DFT results

* cyclo[C(CC)CCH(O)CHCHCH]* + O* → cyclo[C(CC)CCH(O)CCHCH]* + OH* on Mo(111): rev-vdW-DF2 (remark: this method missed its lab check) transition-state energy relative to the separately adsorbed reactants 1.81 eV
* step in which adsorbed CH$_{3}$C(CH)O and adsorbed O react to give adsorbed CH$_{3}$C(C)O and adsorbed OH on Ru(10-15): r2SCAN+rVV10//rev-vdW-DF2 (remark: the same calculation in rev-vdW-DF2 missed its lab check) transition-state energy relative to the separately adsorbed reactants 1.41 eV